First-principles data

Within r2SCAN+U, the (100) MnNa5O4 surface in Pmn2_1, no. 31 (outermost layer NaMnO2, subsurface Na, from the bulk band edges) is found to have an ionisation energy of 3.9 eV. Within r2SCAN, a Sc–Al defect pair (Sc(Si)–Al(Si)) in 4H-silicon carbide is found to have a transition level ε(0/-1) measured from the VBM of 0.13 eV and a transition level ε(-1/-2) measured from the VBM of 0.83 eV. Within r2SCAN, a S–As defect pair (S(As)–As(Ga)) in zinc-blende gallium(III) arsenide (remark: at or just beyond a band edge in HSE06) is found to have a transition level ε(+1/-1) measured from the VBM of 1.17 eV. N on S's site in ZnGa2S4 in P-42m was studied in r2SCAN with HSE06 band edges, where its transition level ε(0/-1) measured from the VBM equals 1.34 eV and its transition level ε(0/-1) measured down from the CBM equals 1.84 eV. the (10-11) GaCu2RuSc4 surface in R-3m, no. 166 (outermost layer Ga, subsurface Sc) was studied in r2SCAN, where its electron work function equals 3.9 eV. Within r2SCAN+rVV10, the (001) surface of RbPrTe4 in P4/nbm (ending in half a plane of Rb over 2 Te, from the bulk band edges) (remark: The ionisation energy lies outside the usual range, so it may be wrong; 4f levels left out) is found to have a conduction band minimum below the vacuum level of 1.1 eV. Within HSE06, the (101) Ru2Ca2O7 surface in Ima2, no. 46 (outermost layer half a plane of O, subsurface O and 2 O, from the bulk band edges) is found to have an ionisation energy of 6.2 eV. Within r2SCAN with HSE06 band edges, Al on Zn's site in CaZn(CO3)2 in R-3 (remark: further charges may be stable) is found to have a spectral width of the emission at T = 300 K (h⁺ capture, initial q = 0) of 1.14 eV.